Simulation summary

PET-OMat-S (machine-learned potential) run on monoclinic MgYRh₂SnSi (space group C2/m) finished: energy of formation = -0.78 eV/atom
HSE06 hybrid DFT run on tetragonal Rh₅AgIn₄ (space group P4/mmm) (remark: doubtful: it includes the strain energy of another functional's geometry) finished: energy of formation = -0.49 eV/atom
rMS-RPBEl run on Sr2Sb2O7 (space group Cmcm) (remark: doubtful: it includes the strain energy of another functional's geometry) finished: energy of formation = -1.86 eV/atom
rSCAN run on cubic ordered In₀.₂₅Ga₀.₇₅Se (space group Pm3̄m) (remark: doubtful: it includes the strain energy of another functional's geometry) finished: energy of formation = -0.43 eV/atom